PET-OMat-S (machine-learned potential) run on CrFeCoPb [F4̄3m] finished: formation energy from the elements = 0.52 eV per atom